[PBEsol] InGa₂Sb₃ (#21): bulk modulus B_0 = 48 GPa
[PBEsol] GaAl2F9 (P4/mmm): bulk modulus B_0 = 133 GPa
[MACE-MPA-0 (machine-learned potential)] Mg₃ZnO₄ (#156): bulk modulus B_0 = 122 GPa
[PET-OMat-S (machine-learned potential)] RuFe₃C₄ (#146): bulk modulus B_0 = 202 GPa
[LDA] galena (lead(II) sulfide) (#225), started as rocksalt: bulk modulus B_0 = 65 GPa [lab value: bulk modulus = 59.3 GPa (galena)]
[LDA] germania (#92): bulk modulus B_0 = 20 GPa [lab value: GeO2 (rutile, P42/mnm): bulk modulus = 257.6 GPa (ultrasonics)]
[PBE+D3(BJ)] alpha-magnesium chloride: bulk modulus B_0 = 23 GPa
[PBEsol] Sn₂SSe (#166): bulk modulus B_0 = 59 GPa
[GFN1-xTB (tight binding)] PtPb₃Se₂Te₂ (#6) (remark: doubtful: it relaxed to a cell whose proportions differ from the given one's by over 8%): bulk modulus B_0 = 69 GPa
[LDA] AsSbSe₂Te (#160): bulk modulus B_0 = 52 GPa
[CHGNet 0.3.0 (machine-learned potential)] Pt₃Al (#221), on the lattice of Pt3In: bulk modulus B_0 = 137 GPa
[PBEsol] TaAl (#65): bulk modulus B_0 = 167 GPa
[MACE-MPA-0 (machine-learned potential)] gamma′-trinickel aluminide (#221): bulk modulus B_0 = 160 GPa [lab value: bulk modulus = 179.3 GPa (L1_2)]
[PBEsol] MnCo₃ (#221): bulk modulus B_0 = 186 GPa
[PET-OMAD-S (machine-learned potential)] SnGeSiN₄ (#24): bulk modulus B_0 = 173 GPa
[PET-OMat-S (machine-learned potential)] MgVCrO₄ (#74): bulk modulus B_0 = 161 GPa
[PET-OMAD-S+D3(BJ) (machine-learned potential)] In2AsSb (P-4m2): bulk modulus B_0 = 52 GPa
[PET-MAD-S 1.6 (machine-learned potential)] Zn3STe2 (I4/mmm): bulk modulus B_0 = 43 GPa
[r2SCAN] YPdCd (#216): bulk modulus B_0 = 76 GPa
[MACE-MPA-0 (machine-learned potential)] tungsten phosphide (#187): bulk modulus B_0 = 312 GPa
[PET-MAD-S 1.6 (machine-learned potential)] HfZr2Nb2N5 (Cm): bulk modulus B_0 = 220 GPa
[PET-OMat-S (machine-learned potential)] Mo3Mn3IrPt (Pm): bulk modulus B_0 = 239 GPa
[PET-OMat-S (machine-learned potential)] cubic potassium bismuthide: bulk modulus B_0 = 12 GPa
[PET-OMAD-S (machine-learned potential)] zinc blende mercury telluride, on the lattice of CdTe: bulk modulus B_0 = 40 GPa [lab value: unstrained HgTe (zincblende, F-43m): bulk modulus = 42.3 GPa]